Calculated properties

Calculations on Sb replacing Cu (site 2 of 2) in famatinite-type Cu$_{3}$AsSe$_{4}$ (1-in-12 replacement) with PBEsol yield a density of states within about 0.4 eV of the Fermi energy of 0.453 states/eV per atom.
Calculations on a neutral missing Sc atom in BaScP (P4/nmm) (vs. pure elements, 24 atoms/cell) with r2SCAN yield a ΔE$_{f}$ of 1.0 eV.
Calculations on Ce replacing La in La$_{2}$Ni$_{2}$GeAs (P-6m2) (1-in-8 replacement) with r2SCAN yield a substitutional energy of 0.2 eV.
Calculations on La replacing Gd in M-type GdTaO$_{4}$ (C2/c) (1-in-4 replacement) with MACE-MPA-0 (machine-learned potential) yield a substitutional energy of 0.0 eV.
Calculations on Ni$_{2}$CuAl$_{2}$ (P3m1) with SevenNet-l3i5 (machine-learned potential) yield a c$_{44}$ of 39.62 GPa, a ν (Hill average) of 0.356, an isotropic aggregate V$_{P}$ of 5.936 km s⁻¹, a transverse acoustic velocity v$_{T}$ in polycrystalline form of 2.804 km s⁻¹ and a Debye temperature from elastic constants of 394.8 K.
With OFR2, we obtain for Rh replacing Cu in 2H delafossite CuAlO$_{2}$ (Rh doping level: 25%) (remark: doubtful) a total spin magnetic moment of the cell of 0.313 μ_B and a largest on-site spin moment of 0.280 μ_B.
With r2SCAN, we obtain for La$_{4}$Pt$_{6}$ZnHgSn$_{8}$ (I-42m) a ρ of 10.56 g/cm³, an avg. NN distance r$_{NN}$ of 2.814 Å, a unit-cell edge length a of 6.499 Å, a unit-cell edge length c of 21.90 Å, a mean nearest-neighbour (NN) distance of zinc for a coordination number of 4 of 2.665 Å and a mean nearest-neighbour (NN) distance of mercury for a coordination number of 4 of 2.814 Å.
Calculations on the (0001) Pd$_{3}$Se$_{2}$ surface (R32) (7.8 Å thick film) with PBEsol yield an avg. NN distance r$_{NN}$ of 2.477 Å, a film thickness measured between the outermost atomic centers of 6.468 Å and a separation of the closest pair of atoms of 2.429 Å.
With MGGAC, we obtain for InGaSe3 (Cc) a calculated bandgap of 2.0 eV.
With r2SCAN, we obtain for a neutral missing Ni atom (12-fold site) in ZrNi$_{5}$As (P4/mmm) (vs. pure elements, 28 atoms/cell) a ΔE$_{f}$ of 1.4 eV.
Calculations on Zr substituting for Hf in Hf3N (P6322) (1 in 18) with HSE06 yield a density of states within about 0.4 eV of the Fermi energy of 0.282 states/eV per atom.
With HSE06, we obtain for a neutral Bi antisite on the Te site in La$_{3}$Bi$_{2}$Te (Immm) (vs. pure elements, 30 atoms/cell) (remark: doubtful: it includes the strain energy of another functional's geometry) a ΔE$_{f}$ of 1.0 eV.
With HSE06, we obtain for the (10-10) surface of TiCu3Al2 (P63/mmc) (7.1 Å film) a density of states within about 0.2 eV of the Fermi energy of 0.446 states/eV per atom.
Calculations on the (11-20) surface of CaLa2ZrO6 (R-3) (11.9 Å film) with LDA yield a VBM depth below vacuum of 5.6 eV.
With vdW-DF3-opt1, we obtain for the (10-10) Sc$_{2}$ZrO surface (P6$_{3}$/mmc) (8.2 Å thick film) (remark: doubtful: it includes the strain energy of another functional's geometry) a surface energy of 1.8 J/m².
With r2SCAN, we obtain for In replacing Au (site 3 of 4) in Au$_{4}$Ga$_{3}$Sb$_{3}$ (P3m1) (1-in-12 replacement) a unit-cell edge length a of 4.443 Å, a unit-cell edge length c of 13.16 Å, an average nearest-neighbor distance at the 8-coordinate dopant site of 2.935 Å and a ΔV/V (per-atom volumes) of 1.745 %.
Calculations on the (001) surface of monoclinic AlNbO4 (C2/m) (6.2 Å film) with PBEsol yield an E$_{vac}$ − E$_{CBM}$ of 3.1 eV.
Calculations on the (010) Mo$_{2}$AsS$_{2}$ surface (P2$_{1}$/m) (4.7 Å thick film) with r²SCAN+rVV10 yield a calculated bandgap of 0.0 eV.
With SCAN+rVV10, we obtain for HfTiFe$_{2}$Ir$_{2}$Ga$_{2}$ (P-4m2) a calculated largest eigenvalue gap in the neighborhood of the Fermi level of 0.403 eV and a calculated energy gap between occupied and unoccupied states of 0.403 eV.
Calculations on the (100) Cs$_{2}$RhF$_{4}$Cl$_{2}$ surface (I4/mmm) (3.5 Å thick film) with HSE03 yield a calculated bandgap of 2.0 eV.
With r2SCAN, we obtain for Ru4Co9Cu (P3m1) a density of states within about 0.4 eV of the Fermi energy of 0.961 states/eV per atom, a spin polarisation near the Fermi level of -24.08 % and a largest on-site spin moment of 1.890 μ_B.
With SOGGA, we obtain for the (11-20) Co$_{2}$Pd$_{3}$Ni$_{2}$ surface (R3m) (6.5 Å thick film) (remark: doubtful: it includes the strain energy of another functional's geometry) a surface energy of 2.2 J/m².
With PBEsol, we obtain for the (11-20) Mo$_{2}$Ru$_{4}$CuAl surface (R-3m) (6.4 Å thick film) an E$_{vac}$ − E$_{F}$ of 4.9 eV.
With r2SCAN, we obtain for the (010) Ba$_{6}$NO$_{3}$F$_{2}$ surface (C2/m) (11.7 Å thick film) a surface energy of 0.4 J/m².